Calculated properties

Q: What does rev-vdW-DF2 give for the dissociation of adsorbed Si3H8 into adsorbed SiH3SiHSiH3 and H on PF3-precovered Ni/Si-terminated NiSi(111) (2.6 PF3/nm²) (1.16 nm² cell)?
A: The Si-H distance in the transition state (breaking bond) is 2.00 Å, the magnitude of the transition state's imaginary frequency (rigid slab) is 481 cm-1, the net Bader charge on the adsorbate in the transition state is -0.04 e and the zero-point correction to the forward barrier is -0.07 eV.

Q: What does rev-vdW-DF2 give for SiHCl3* → SiCl3* + H* on the Si-terminated MnP-type RhSi(011) surface (b < a < c setting) with 12.6 Si nm⁻² preadsorbed (1.58 nm² cell) (remark: the search may have missed a lower arrangement of the layer)?
A: The Si-H distance in the transition state (breaking bond) is 1.60 Å, the magnitude of the transition state's imaginary frequency (rigid slab) is 109 cm-1, the net Bader charge on the adsorbate in the transition state is -0.31 e and the zero-point correction to the forward barrier is -0.07 eV.

Q: What does rev-vdW-DF2 give for the reaction SiH2Cl2* → SiHCl2* + H* on Ni-terminated δ-Ni2Si(100) (axes b < a < c) precovered with 13.4 Si per nm² (1.05 nm² cell) (remark: the surface itself rearranges)?
A: The Si-H distance in the transition state (breaking bond) is 1.72 Å, the magnitude of the transition state's imaginary frequency (rigid slab) is 140 cm-1, the net Bader charge on the adsorbate in the transition state is -0.38 e and the zero-point correction to the forward barrier is -0.08 eV.

Task: estimate the rev-vdW-DF2 result for SiH4* → SiH3* + H* on Si-terminated NbSi2(10-12) with 13.7 Si/nm² preadsorbed (1.53 nm² cell) (remark: the layer has a lower arrangement that the search missed).
Answer: Si-H distance in the transition state (breaking bond) 1.68 Å, magnitude of the transition state's imaginary frequency (rigid slab) 284 cm-1, net Bader charge on the adsorbate in the transition state -0.27 e and zero-point correction to the forward barrier -0.06 eV